Calculated properties

When a sheet of InAlS2Se (space group Cmc21) (2 layers) is calculated with HSE12, the theoretical min. direct gap is 3.268 eV.
When Ir on the Fe site (Ir_Fe) (site 2 of 4) in Fe13Ge3 (space group Pm-3m) (site fraction 1/26) is calculated with DFT-PBEsol, the substitution energy E_sub is 0.16 eV.
When the (10-10) surface of Ti2SnO6 (space group P-31m) (13.0 Å film) is calculated with DFT-PBEsol, the surface formation energy is 1.74 J/m2.
We ran DFT-HSE06 on a (110) slab of PtRuP (about 8 Å thick, with iridium in place of the outermost platinum) and found that its E_vac − EF is 4.95 eV.
We ran DFT-PBEsol on a neutral Cs vacancy (14-fold site) in Cs2PtP2 (space group Cmcm) (30-atom cell, from the pure elements) and found that its ΔEf is 1.43 eV.
When WV3O8 (space group Immm) is calculated with r²SCAN-L, the net magnetic moment μ is 0.42 μB per atom.
We ran DFT-HSE06 on Bi substituting for Sn in Cu2Sn (space group P4/nmm) (1 in 8) (remark: doubtful) and found that its substitution energy E_sub is 0.29 eV.
When a sheet of In2Ga4Te5Se (space group Cm) (2 layers) is calculated with DFT (LDA), the theoretical min. direct gap is 1.174 eV.
When Ni3TiSc2 (space group P6_3/mmc) is calculated with DFT-PBEsol, the formation energy per atom is -0.46 eV/atom.
We ran DFT-HSE06 on the (0001) surface plane of AcAt3 (space group P6_3/m) (thickness t = 9.8 Å) and found that its theoretical energy gap is 3.46 eV.
We ran DFT-PBEsol on the (100) surface plane of ordered In0.8Ga0.2As0.8Sb0.2 (space group I-4m2) (thickness t = 8.6 Å) and found that its theoretical energy gap is 0.58 eV.
When Si on the Ga site (Si_Ga) in GaCu2Zr (space group Fm-3m) (site fraction 1/8) is calculated with BEEF-vdW, the substitution energy E_sub is 0.50 eV.
We ran PBEsol+DMFT on the (10-10) surface of Fe2Co (space group P-3m1) (3.4 Å film) and found that its maximum PM-phase persistent d-shell moment is 2.690 μ_B and its max. instantaneous d moment is 2.860 μ_B.
We ran PET-OMAD-S (machine-learned potential) on the (100) surface plane of SnLaSe (space group I4/mmm) (thickness t = 8.4 Å) and found that its surface formation energy is 0.73 J/m2.
When La on the Sc site (La_Sc) (14-fold site) in Sc3CAs (space group Cmcm) (dopant: La, 16.7%) is calculated with r²SCAN+SOC, the DOS within ~0.4 eV of EF is 0.732 states/eV per atom.
We ran r²SCAN+D3(BJ) on Al2CuAg2 (space group Fmmm) and found that its DOS within ~0.4 eV of EF is 0.327 states/eV per atom.